* α-GaN, Sc incorporated on the Ga sublattice neighboring interstitial N, +1 charge state, spin-1, near-Cs symmetry: r2SCAN on HSE06 geometries (remark: such values missed their lab check; not corrected for spin contamination; values under 150 MHz may be the supercell's) spin-spin contribution to the zero-field splitting D 18523 MHz, magnitude of the spin-spin contribution to the fine-structure parameter E 139 MHz